Calculated properties

BaLaPtSr2 in P4/mmm / DFT (r2SCAN) / electrons per atom (filled shells, Pt 5d): 9.2 / band centre from the Fermi level (filled shells, Pt 5d): -3.38 eV
Ba3Br2Gd2O5 in I4/mmm / DFT (r2SCAN) / electrons per atom (filled shells, O 2p): 5.1 / band centre from the valence band top (filled shells, O 2p): -1.48 eV / electrons per atom (filled shells, Br 4p): 5.7 / band centre from the valence band top (filled shells, Br 4p): -2.29 eV